formula & space group & method & result \\
\hline
KAg2NpCl8 & P-1 & r²SCAN+U & Np 5f-band center vs. VBM (occupied states) -1.50 eV; number of electrons in occupied 3p states per Cl atom 5.4; Cl 3p-band center vs. VBM (occupied states) -2.40 eV \\
RbDy2CuSe4 & Cmcm & r²SCAN+rVV10 & Se 4p-band center vs. VBM (occupied states) -2.81 eV \\
Cs2NbI4Br2 & I4/mmm & r²SCAN+rVV10 & Br 4p-band center vs. VBM (occupied states) -3.20 eV \\
Fr2SnAs2 & Ibam & r²SCAN+rVV10 & As 4p-band center vs. VBM (occupied states) -1.57 eV \\
RbTl4Cl5 & Immm & r²SCAN+rVV10 & Cl 3p-band center vs. VBM (occupied states) -2.09 eV \\
Cs2Li2HfTe4 & C222 & r²SCAN+rVV10 & Te 5p-band center vs. VBM (occupied states) -1.58 eV \\
InTiVBr6 & C2 & r²SCAN+U+rVV10 & V 3d-band center vs. VBM (occupied states) -1.04 eV; number of electrons in occupied 4p states per Br atom 5.4; Br 4p-band center vs. VBM (occupied states) -3.27 eV \\
MnInBr2Cl & P2_1/m & r²SCAN+U+rVV10 & Br 4p-band center vs. VBM (occupied states) -2.43 eV; number of electrons in occupied 3p states per Cl atom 5.5; Cl 3p-band center vs. VBM (occupied states) -2.78 eV \\